formula	symmetry	system	functional	remark	Si 2p ΔBE (initial state, defective minus perfect crystal, 2-atom average at 2.3 Å from the defect center) [eV]	C 1s initial-state CLS (binding-energy scale, perfect-crystal reference) of one atom at a distance of 2.4 Å from the defect centre [eV]	Si 2p initial-state CLS (binding-energy scale, perfect-crystal reference) of one atom at a distance of 2.4 Å from the defect centre [eV]	C 1s ΔBE (initial state, defective minus perfect crystal, 2-atom average at 2.7 Å from the defect center) [eV]	initial-state ΔEB(C 1s) w.r.t. perfect crystal (avg. of 2 atoms at r = 3.1 Å from defect center, lower-valued of 2 site types at this r) [eV]	average initial-state C 1s core-level shift (CLS, binding-energy scale) from pristine bulk for 2 atoms in the shell 3.1 Å from the defect center, higher in value of the shell's 2 environments [eV]
4H-SiC	P63mc	O on C's site next to Ti on Si's site, 4H polytype, charge 0, on the C site with 4 Si at 1.88 to 1.90 Å and the Si site with 4 C at 1.88 to 1.89 Å	r2SCAN	such values missed their lab check; the ground state's spin is unsure	0.67	-0.36	-0.55	-0.30	-0.10	0.44